DFT results

We ran HSE06 on r2SCAN geometries on an O atom (bonded to 2 Ga; to 1 In and 2 Ga without the defect; 1.56 Å from the defect) at interstitial H (charge -1; as a hydroxyl; nearest metals Ga at 2.4 Å, Ga at 2.5 Å, Ga at 2.7 Å, In at 2.8 Å and Ga at 2.9 Å) in amorphous InGaZnO4 (remark: such values missed their lab check; a learned potential made the glass; it may ionize in a larger cell; metals trap two of the electrons, and in HSE06 such forms are almost never as stable as charge +1) and found that its ¹⁷O quadrupolar coupling constant C_Q is -3.83 MHz.